Calculated properties

Calculations on an unsupported 8-cation-layer HfO2 (-101) slab cleaved from the monoclinic P21/c phase (εxx = εyy = +1.5%, clean slab) with HSE06 on r²SCAN+rVV10 geometries (remark: this method missed its lab check; the k-mesh can miss a band edge) yield an ionisation energy (from the bulk band edge, mean of both faces) of 7.30 eV.
With r²SCAN+rVV10, we obtain for an unsupported 5-cation-layer (111) slab cleaved from ferroelectric o-ZrO2 (Pca21) (c as the polar axis, uptake of 4 H2O per surface in a 46 Å² cell) (remark: the same calculation in HSE06 missed its lab check; some molecules are loosely bound and turn easily; sensitive to the arrangement of H; the k-mesh can miss a band edge) an ionisation energy (from the bulk band edge, polarization's positive face) of 5.18 eV and an ionisation energy (from the bulk band edge, polarization's negative face) of 8.26 eV.
Calculations on an unsupported 4-cation-layer (010) slab cleaved from ferroelectric o-Hf0.5Zr0.5O2 (Pca21) (polar axis c, Hf and Zr in alternate planes, in-plane lattice relaxed, with areas as cut, bare) with r²SCAN+rVV10 (remark: the same calculation in HSE06 missed its lab check; the k-mesh can miss a band edge) yield an ionisation energy (from the bulk band edge, mean of both faces) of 7.87 eV.